We ran optB86b-vdW on Li3Te in Pm-3m and found that its calculated bandgap energy is 0.00 eV.
When ordered AlP0.8Sb0.2 in R3m ((0001) biaxial strain, ε_∥ = +1%, ε_⊥ = 0) is calculated with r²SCAN, the calculated bandgap energy is 0.36 eV.
We ran GGA-PBEsol on MnPtCl6 in R-3 (remark: doubtful: two programs disagree under PBEsol) and found that its calculated bandgap energy is 0.55 eV.
When HfO6VW in P312 is calculated with r²SCAN (remark: not the ground state), the calculated bandgap energy is 0.33 eV.